First-principles data

r2SCAN run on Ni7 V1 [No. 187] finished: elastic tensor component C44 = 66.15 GPa, Poisson's ratio from the Hill-averaged bulk and shear moduli = 0.336, isotropic aggregate V_P = 6.233 km/s, speed of sound (shear waves, polycrystal) = 3.101 km/s, Debye characteristic temperature from elastic data = 471.2 K
r2SCAN run on SrN6 [P21/m], +1.5% uniaxial strain along [100] finished: lattice parameter a = 5.384 Å, cell length b = 4.016 Å, unit-cell edge length c = 9.426 Å, crystal density = 2.832 g/cm³, mean nearest-neighbour distance = 1.393 Å, shortest Sr–neighbor distance in the first coordination shell = 2.701 Å; vs experimental value: unstrained SrN6 (Fddd): density = 2.73 g/cm³
LDA run on Al2 Bi1 In8 P8 Sb1 [No. 6] (remark: doubtful: it includes the strain energy of another functional's geometry) finished: formation energy per atom = -0.18 eV per atom
r2SCAN run on PdAuCu3 [C2/c], +3% shear strain between [010] and [100] finished: mean nearest-neighbour distance = 2.573 Å, shortest Cu–neighbor distance in the first coordination shell = 2.514 Å, d_max from Cu to its first coordination shell = 2.819 Å
r2SCAN+D3(BJ) run on C18H10Cl2O2Se2 [No. 2] finished: formation energy per atom = -0.13 eV per atom
LDA run on Ni1 Ti8 [No. 139] finished: D(E) averaged from about 0.2 eV below to about 0.2 eV above E_F = 1.823 states/eV per atom
SCAN+rVV10 run on S1 Se3 Ta1 W1 [No. 164], external pressure of 4 GPa finished: D(E) averaged from about 0.4 eV below to about 0.4 eV above E_F = 0.321 states/eV per atom
PBEsol run on Cu2 Lu2 S5 [No. 84] finished: formation energy per atom = -1.07 eV per atom
PET-OMat-S (machine-learned potential) run on Co8 Mo3 Ti1 [No. 156] finished: formation energy per atom = -0.05 eV per atom
rev-vdW-DF2 run on F3 P1 [No. 40], -1.5% equibiaxial strain in (100) finished: volume per atom = 16.5 Å3/atom
HSE06 run on Al5 Ir1 Ti4 [No. 123] finished: volume per atom = 15.6 Å3/atom
HSE06 run on F6 Mo1 Sb1 [No. 148] (remark: doubtful: it relaxed to a cell whose proportions differ from the given one's by over 8%) finished: formation energy per atom = -2.41 eV per atom
PBEsol run on Cu2 Rh1 [No. 63] finished: formation energy per atom = 0.09 eV per atom
N12-SX run on C4H5Cl3O3 [P-1], at 6 GPa finished: calculated band gap = 6.02 eV
HSE03 run on C1 N5 O2 Rb1 [No. 9] finished: calculated band gap = 4.12 eV
LDA run on Bi2 Ca1 O6 Sn1 [No. 187] finished: calculated E_g^dir = 1.152 eV
BEEF-vdW run on Ge1 Ru2 [No. 194] finished: formation energy per atom = 0.08 eV per atom
PBEsol run on CoIr2Si4 [C2/m], on the lattice of CoIr2Ge4 finished: D(E) averaged from about 0.2 eV below to about 0.2 eV above E_F = 0.343 states/eV per atom, spin polarization near the Fermi level = 0.83 %, max. atomic spin moment m_s = 0.393 μ_B
PBEsol run on Au2 Ca1 Se4 Si1 [No. 23] (remark: doubtful: it relaxed to a cell whose proportions differ from the given one's by over 8%) finished: volume per atom = 24.8 Å3/atom
PBEsol run on Ti7 W5 [No. 65], -3% equibiaxial strain in (001) finished: D(E) averaged from about 0.4 eV below to about 0.4 eV above E_F = 1.368 states/eV per atom, elastic strain energy = 26.77 meV per atom, average in-plane normal stress (+ tensile, − compressive) = -8.580 GPa
PET-OMat-S (machine-learned potential) run on Mo2 N1 Zn1 [No. 194] finished: Voigt–Reuss–Hill shear modulus = 71.04 GPa, VRH Young's modulus = 190.7 GPa, elastic tensor component C11 = 282.9 GPa, elastic tensor component C12 = 190.3 GPa, elastic tensor component C13 = 139.1 GPa, elastic tensor component C33 = 307.2 GPa
PET-MAD-S 1.6 (machine-learned potential) run on Ge4 Se1 Te3 [No. 8] finished: Voigt–Reuss–Hill shear modulus = 22.60 GPa, VRH Young's modulus = 54.45 GPa, Poisson's ratio from the Hill-averaged bulk and shear moduli = 0.205, isotropic aggregate V_P = 3.243 km/s, speed of sound (shear waves, polycrystal) = 1.976 km/s, Debye characteristic temperature from elastic data = 216.7 K
HSE06+D3 run on C9H8BrNO2 [No. 2], external pressure of 4 GPa finished: d_max from H to its first coordination shell = 1.087 Å, relative change in volume ΔV/V_0 = -17.64 %
r2SCAN+D3(BJ) run on F5 K1 [No. 141] finished: electron effective mass m* = 0.47 m0